Computed values

Q: What does r2SCAN give for a (001) slab of tetragonal Hf2CrN3 [I4/mmm] (d_slab = 6.6 Å)?
A: The average nearest-neighbor distance is 2.112 Å, the z_max − z_min of the slab's atomic positions is 4.382 Å and the shortest nearest-neighbor distance is 2.033 Å.

Task: estimate the r2SCAN result for the (100) surface of ZnSeF [C2] (6.8 Å film).
Answer: EA 5.29 eV

Task: estimate the r2SCAN result for a (010) slab of monoclinic Ti3VC2N2 [Cm] (d_slab = 7.4 Å).
Answer: workfunction 3.51 eV

Q: What does MS2 give for a 2D sheet of monoclinic LiScI4 [C2/m] (4 monolayers)?
A: The IP is 6.37 eV.

Task: estimate the HSE06+D3 result for a 2D sheet of rhombohedral HfS2 [R-3m] (1 monolayer).
Answer: effective mass of electrons 0.42 m_e

Task: estimate the N12 result for monoclinic Sc4CuSeS2 [P2/m].
Answer: DOS near E_F (about ±0.4 eV) 0.588 states/eV per atom

Task: estimate the LDA result for a neutral S_As center in tetragonal NpAsS [P4/nmm] (24-atom cell, chemical potentials of the pure elements) (remark: doubtful: it includes the strain energy of another functional's geometry).
Answer: formation enthalpy -0.52 eV

Q: What does r2SCAN+rVV10 give for a neutral Hg vacancy in NaBaHgSb [F-43m] (32-atom cell, from the pure elements) (remark: doubtful: it includes the strain energy of another functional's geometry)?
A: The formation enthalpy is 0.36 eV.

Q: What does PBEsol give for monoclinic CrPd2Au6 [C2/m] (remark: not the ground state)?
A: The DOS near E_F (about ±0.2 eV) is 0.495 states/eV per atom, the spin polarization near E_F is 30.49 % and the maximum atom-resolved spin moment is 3.438 μ_B.

Q: What does MS-PBEl give for monoclinic Zr2Ta3Ge4 [P21/c] (remark: doubtful: it includes the strain energy of another functional's geometry)?
A: The formation energy from the elements is -0.69 eV/atom.

Task: estimate the PBEsol result for a (110) slab of Heusler ThAu2In (d_slab = 7.5 Å).
Answer: E_surf 1.18 J/m^2

Task: estimate the LDA result for a neutral V_Mg center (site 2 of 3) in monoclinic Mg5Rh6Bi [C2/m] (36-atom simulation cell).
Answer: DOS near E_F (about ±0.4 eV) 0.528 states/eV per atom